Computed values

Formula, Theory, Remark, Result
amorphous In-Ga-Zn oxide (In:Ga:Zn = 2:3:1), HISS, a learned potential made the glass; larger cells give narrower gaps, theoretical E_g (incl. band tails) 3.62 eV
amorphous InGaZnO4 (cooled at 270 K/ps), DFT-HSE06, "a learned potential made the glass; this method's gaps are too narrow, to judge by measurements; larger cells give narrower gaps", theoretical E_g (incl. band tails) 2.42 eV
amorphous In-Al-O (In:Al = 2:1), DFT-r2SCAN, "a learned potential made the glass; not checked against measurements; this method's gaps are too narrow, to judge by measurements on In-Ga-Zn oxides; larger cells give narrower gaps", theoretical E_g (incl. band tails) 1.67 eV
amorphous SiO2 of low density, HSE06 on r²SCAN+rVV10 cells, the glass is a bond-switching model, theoretical electronic gap with band tails included 7.53 eV